Simulation summary

Crystal	Case	Theory	Remark	Isotropic hyperfine interaction a_iso with platinum-195 [MHz]
diamond cubic elemental silicon	complex formed by substitutional Al and substitutional Pt, charge 0, spin 1/2, about C1 symmetry, nucleus: Pt with 3 Si at 2.34 to 2.35 Å and 1 Al at 2.44 Å, part of the defect, 2.35 Å from the atom with the most spin	DD-PBE0 on HSE06 geometries	transition-metal guests' couplings missed their lab check; much of the isotropic part may be the PAW potential's error; the orbital term is left out, and may be large	-220